First-principles data

BiCuO2 (space group R-3m); HSE06; calculated lowest direct bandgap 3.00 eV; calculated energy gap including spin-orbit interaction 1.30 eV; ρ_calc 7.36 g/cm3; decomposition energy (negative if stable) 105 meV atom⁻¹
calcium bismuth bromide (Ca3BiBr3) (space group Pm-3m); r2SCAN+rVV10; calculated lowest direct bandgap 1.91 eV